DFT results

Within r2SCAN+D3(BJ), GaInO3 (10-11) [R-3, rhombohedral] (8.6 Å slab) is found to have a surface formation energy of 2.02 J/m².

TiMo2Si6 (001) [C222, orthorhombic] (6.5 Å slab) was studied in DFT (PBE), where its surface formation energy equals 2.08 J/m².

Cu3Sn (0001) [P63/mmc, hexagonal] (4.2 Å slab) was studied in r2SCAN meta-GGA, where its surface formation energy equals 1.06 J/m².

Ni3Al4 (001) [C2/m, monoclinic] (4.5 Å slab) was studied in DFT (PBEsol), where its surface formation energy equals 1.64 J/m².

Ru2IrNi2Al5 (110) [P4mm, tetragonal] (8.4 Å slab) was studied in DFT-LDA (remark: doubtful: it includes the strain energy of another functional's geometry), where its surface formation energy equals 2.30 J/m².

Al5P4As (100) [Imm2, orthorhombic] (3.9 Å slab) was studied in PET-OMAD-S (machine-learned potential), where its surface formation energy equals 0.81 J/m².

Within DFT (PBEsol), InGa3AsPSb2 (010) [Cm, monoclinic] (4.2 Å slab) is found to have a surface formation energy of 0.46 J/m².

Cd3SSeTe (010) [Imm2, orthorhombic] (8.8 Å slab) was studied in Stillinger-Weber (force field), where its surface formation energy equals 0.72 J/m².

The (010) surface plane of SrCl2 (strontium chloride) [Pnnm, orthorhombic] (13.3 Å slab) was studied in PET-OMAD-S (machine-learned potential), where its surface formation energy equals 0.25 J/m².

Within DFT (PBEsol), TiGeSi (110) [Fdd2, orthorhombic] (6.4 Å slab) is found to have a surface formation energy of 1.86 J/m².

Ga2NP (11-20) [P3m1, trigonal] (3.6 Å slab) was studied in DFT (PBE), where its surface formation energy equals 0.24 J/m².

chalcostibite-type copper antimony diselenide (010) (6.1 Å slab) was studied in DFT (PBEsol) (remark: doubtful: it includes the strain energy of another functional's geometry), where its surface formation energy equals 0.49 J/m².